Calculated properties

N-doped ZnSe (F-43m, 3.4×10²⁰ cm⁻³, 1.56% of Se sites substituted) (periodically doped with neutral impurities, r2SCAN cell parameters from before doping, excluding SOC) was studied in DFT (r2SCAN) (remark: not checked against measurements), where its EV − EF equals 0.086 eV and its distance of the Fermi level below the bottom of the conduction band equals 1.862 eV.
Within transition-state theory on RPBE with r2SCAN+rVV10's prefactor, an isolated Al adatom on Cu(100) under 1.5% biaxial tensile strain (remark: not checked against measurements; the prefactor is assumed, and may be tenfold off) is found to have a rate constant kex(25 °C) per path for exchange with a surface atom of 170000 s⁻¹, a rate constant kex(100 °C) per path for exchange with a surface atom of 5.6e+06 s⁻¹, a rate constant kex(250 °C) per path for exchange with a surface atom of 3e+08 s⁻¹ and a rate constant kex(400 °C) per path for exchange with a surface atom of 2.8e+09 s⁻¹.
Within LC-ωPBE-D3(BJ)/SMD//B3LYP-D4, the aqueous cleavage of the Si-Si bond of SiH3-SiH3 (a cluster model of silicon) by NH2O⁻ (3 further explicit waters, etchant at 1 mol/L, associative path) (remark: this method missed its lab check) is found to have a Gibbs free energy barrier at 25 °C (largest rise from the reactants or any preceding minimum) of 60.6 kJ mol⁻¹ and a base-10 logarithm of the per-bond Eyring rate in s⁻¹ at 25 °C and an etchant concentration of 1 mol L⁻¹ of 2.2.
the gas-phase ligand exchange Ta(CH3)F4 + Al(CH3)3 → Ta(CH3)2F3 + Al(CH3)2F was studied in PBE0-D3(BJ)//ωB97X-D3(BJ) (remark: not checked against measurements), where its heat of reaction ΔH at 298 K equals -19.9 kJ mol⁻¹.
the breaking of the Ga-As bond in a cluster model of GaAs, Ga(OH)₂(H₂O)-AsH₂, on reaction with HF in the aqueous phase (no additional explicit H2O molecules, 1 mol/L etchant, path in which the incoming group first binds to the metal) was studied in DLPNO-CCSD(T)/CBS//B3LYP-D4 plus ωB97M-V/SMD solvation (remark: this method missed its lab check; in ωB97M-V/SMD it lies below a neighboring minimum, so is no barrier from that side; the vibrations don't confirm a saddle; includes the metal's uptake of water; the metal may hold too few waters), where its ΔG‡ for Ga-As bond cleavage via TS3 measured from the separated reactants at 25 °C equals -8.8 kJ mol⁻¹.
Within harmonic transition-state theory on RPBE//rev-vdW-DF2, CoH(PF₃)₄* → Co(PF₃)₄* + H* on Co-precovered, Si-terminated CoSi₂(111) (6.1 Co/nm²) (surface cell area 1.49 nm²) (remark: the barrier may be far too high, as the path may not begin at the reactant's lowest pose; the program warned about an electronic state; only an estimate, as no saddle converged; may be too fast, as any rise to the separated fragments isn't counted) is found to have a log₁₀ of the surface reaction probability per collision from the gas phase at 300 °C of -20.3.
Within DD-PBE0 on r2SCAN geometries, an extra Ru atom in amorphous SnO2 (Fermi level at mid-gap) (remark: not checked against measurements; a learned potential made the glass; the cell was lower at charge +1, +2, +3 and +4, which isn't counted; charge or spin leaves the guest in some cells; an electronic state is unsure) is found to have a most stable charge state of 0.00 e.
The etch step *HfF4 + HCl(g) → *HfF4-Cl + H (on 1 O), where Cl is shared with Hf (HCl splitting its H-Cl bond) on amorphous HfO2 with 6.7 F per nm² (at a site where one Hf atom starts bonded to O at 1.96, O at 2.03, O at 2.03, F at 2.16, F at 2.18, F at 2.25, F at 2.43 Å, 1.19 nm² cell) was studied in r2SCAN+rVV10 (remark: not checked against measurements; one patch of a glass that a learned potential made; one site of one small amorphous model; the surface is metastable, as it has a lower form), where its ΔE_ads before reaction (negative if bound) equals -0.71 eV.
CH2CH2I adsorbed on Ru(0001) precovered with 2.0 CH2CHCHCH2 per nm² (1.02 nm² cell) was studied in RPBE//rev-vdW-DF2 (remark: the same calculation in rev-vdW-DF2 missed its lab check on clean surfaces; an adsorbed state may be short-lived), where its formation energy w.r.t. CH₄(g) + HI(g) + H₂(g) equals 2.23 eV.
one H atom on free-standing monolayer 1H-MoS2 with one S vacancy in the upper face (where it lands from above) was studied in r2SCAN+rVV10, where its harmonic frequency of the adsorbate's highest mode (frozen substrate) equals 1106 1/cm, its 2nd highest harmonic wavenumber of the guest with the sheet frozen equals 939 1/cm and its harmonic vib. freq. of the guest (3rd highest, fixed host) equals 416 1/cm.
The band of the O-H stretch of weakly hydrogen-bonded OH bonded to three Zn (one mode per cell) at the reacting site after the step O-H* + MoO2Cl2 → O-MoO2Cl* + HCl on hydroxylated (0001) surface of wurtzite ZnO with 5.6 bridging OH groups per nm² (cell area 1.1 nm²) was studied in r2SCAN+rVV10 (remark: not checked against measurements; the slab has an unscreened polarization field; the product may have lower forms), where its surface-normal component of the infrared intensity per cell equals 11 km/mol.
Within RPBE//rev-vdW-DF2, the reaction Pt(MeCp)(CH3)3(g) → Pt(s) + 5 C(s) + 4 CH4(g) (remark: this method missed its lab check, putting depositions too far uphill) is found to have a reaction energy (electronic) of -4.33 eV, a free energy change of the reaction at 200 °C, 1 bar of each gas of -6.00 eV, a free energy change of the reaction at 300 °C, 1 bar of each gas of -6.31 eV and a free energy change of the reaction at 400 °C, 1 bar of each gas of -6.61 eV.